Computed values

With DFT (PBEsol), we obtain for Zn2Ni3Co5Ti6 (Pm) a density of 7.440 g/cm³, a mean distance to the nearest neighbour of 2.459 Å, a lattice constant a of 7.137 Å, a lattice constant b of 4.108 Å, a lattice constant c of 7.181 Å and a β of the conventional cell of 109.6 °. Calculations on NiNa2Se2 (Cmc21) with DFT (PBEsol) yield a density of 4.168 g/cm³, a mean distance to the nearest neighbour of 2.574 Å, a lattice constant a of 3.499 Å, a lattice constant b of 10.74 Å, a lattice constant c of 11.13 Å and a mean distance from Ni to its 4 nearest neighbours of 2.325 Å. With r2SCAN meta-GGA, we obtain for ZnIn2N (Cmcm) a density of 7.596 g/cm³, a mean distance to the nearest neighbour of 2.424 Å, a lattice constant a of 3.359 Å, a lattice constant b of 16.59 Å, a lattice constant c of 4.848 Å and a mean distance from In to its 2 nearest neighbours of 2.353 Å. Calculations on BiSnAs3S7 (Cm) with DFT (PBEsol) yield a density of 4.932 g/cm³, a mean distance to the nearest neighbour of 2.492 Å, a lattice constant a of 13.54 Å, a lattice constant b of 3.723 Å, a lattice constant c of 10.68 Å and a β of the conventional cell of 103.5 °. With r2SCAN meta-GGA, we obtain for Al2Ga3In3P2As6 (C2) a density of 4.821 g/cm³, a mean distance to the nearest neighbour of 2.467 Å, a lattice constant a of 8.180 Å, a lattice constant b of 23.01 Å, a lattice constant c of 5.777 Å and a β of the conventional cell of 134.8 °. With HSE06 hybrid DFT, we obtain for Cs6AgAu3I2 (C2) a density of 4.320 g/cm³, a mean distance to the nearest neighbour of 3.772 Å, a lattice constant a of 9.382 Å, a lattice constant b of 16.24 Å, a lattice constant c of 9.370 Å and a β of the conventional cell of 109.6 °. Calculations on La4H3FCl8 (Imm2) with HSE06+D3 yield a density of 3.793 g/cm³, a mean distance to the nearest neighbour of 2.625 Å, a lattice constant a of 4.063 Å, a lattice constant b of 26.29 Å, a lattice constant c of 7.059 Å and a mean distance from H to its 3 nearest neighbours of 2.343 Å. With r2SCAN meta-GGA, we obtain for Al2Ga5InN4P4 (P1) a density of 4.573 g/cm³, a mean distance to the nearest neighbour of 2.083 Å, a lattice constant a of 6.809 Å, a lattice constant b of 6.832 Å, a lattice constant c of 7.064 Å and a mean distance from In to its nearest neighbour of 2.153 Å. With r2SCAN meta-GGA, we obtain for Mo4Sc4B3C3 (P-1) a density of 5.526 g/cm³, a mean distance to the nearest neighbour of 2.154 Å, a lattice constant a of 5.753 Å, a lattice constant b of 6.400 Å, a lattice constant c of 6.402 Å and a mean distance from C to its 2 nearest neighbours of 2.058 Å. With r2SCAN meta-GGA, we obtain for InMoO4 (P21/c) a density of 6.306 g/cm³, a mean distance to the nearest neighbour of 1.974 Å, a lattice constant a of 5.707 Å, a lattice constant b of 4.777 Å, a lattice constant c of 5.678 Å and a β of the conventional cell of 110.8 °. With r2SCAN meta-GGA, we obtain for Au4Co16TiSc3 (P-43m) (remark: doubtful) a density of 10.05 g/cm³, a mean distance to the nearest neighbour of 2.522 Å, a lattice constant a of 6.811 Å, a mean distance from Ti to its 16 nearest neighbours of 2.821 Å and a mean distance from Sc to its 16 nearest neighbours of 2.866 Å. Calculations on Ta4Hf2Si3Ge (Amm2) with r2SCAN meta-GGA yield a density of 12.51 g/cm³, a mean distance to the nearest neighbour of 2.573 Å, a lattice constant a of 3.494 Å, a lattice constant b of 9.683 Å, a lattice constant c of 9.711 Å and a mean distance from Si to its 9 nearest neighbours of 2.648 Å.